Computed values

According to r2SCAN, an O atom (bonded to 1 In, 1 Ga and 1 Zn; to 1 In, 1 Ga and 2 Zn without the defect; 2.24 Å from the defect) at interstitial H (charge +1; as a hydroxyl; nearest metals Zn at 2.4 Å, In at 2.6 Å, In at 2.7 Å, Ga at 2.9 Å and In at 3.4 Å) in low-density non-crystalline InGaZnO₄ (mass density 5.53 g/cm³) (remark: not checked against measurements; a learned potential made the glass; includes a lasting rearrangement of the glass; without the cell's charged background, about 0.2 eV higher per unit of positive charge; with the core hole its sign may differ) has a ΔE_B(O 1s, initial state) with respect to the pristine-film O average of -0.29 eV and an O 1s BE shift (initial state only, same atom, defective minus pristine) of -0.22 eV.